First-principles data

Task: estimate the r2SCAN with spin–orbit coupling result for p-type transport in Ag<sub>2</sub>MgGeS<sub>4</sub> (space group No. 82).
Answer: largest ratio of power factor to scattering time at 300 K 28 ×10¹⁰ W/(m K² s), largest ratio of power factor to scattering time at 600 K 37 ×10¹⁰ W/(m K² s) and largest ratio of power factor to scattering time at 900 K 40 ×10¹⁰ W/(m K² s)

Q: What does r2SCAN with spin–orbit coupling give for free carriers (electrons) in LiTa<sub>3</sub>O<sub>8</sub> (space group No. 14)?
A: The largest ratio of power factor to scattering time at 300 K is 5.4 ×10¹⁰ W/(m K² s), the largest ratio of power factor to scattering time at 600 K is 8.0 ×10¹⁰ W/(m K² s) and the largest ratio of power factor to scattering time at 900 K is 9.0 ×10¹⁰ W/(m K² s).